r2SCAN-D4/SMD//B3LYP-D4 gives GeF₃-OSiH₃ + F⁻(aq) (Ge–O cleavage, SiGe oxide cluster model) (3 further explicit waters, etchant at 1 mol/L, associative path) (remark: this method missed its lab check) a Gibbs free energy of the fourth transition state (Ge-O bond cleavage) relative to the separated reactants at 25 °C of -52.1 kJ mol⁻¹ and a free energy of the product complex with respect to the isolated reactants at 25 °C of -78.9 kJ mol⁻¹.
HSE06 on r2SCAN+rVV10 geometries predicts that Sn-alloyed SrTiO₃ perovskite with 7 Sn on the Ti sublattice per 8 formula units (one quasi-random cell, stress-free, space group P-1) (remark: not checked against measurements) has a calculated band gap of 4.1 eV.